Calculations on La2Ge9 (Pmmn) with r2SCAN yield an E_form of -0.34 eV/atom.